First-principles data

O dangling bond (backed by two Hf) near the interface of amorphous HfO<sub>2</sub> on monolayer WS<sub>2</sub>, 1.2 Å from interface 1 on the amorphous HfO<sub>2</sub> side by HISS (remark: one site in one model; shallow levels aren't counted) → stable charge across the gap of monolayer WS2 -1 e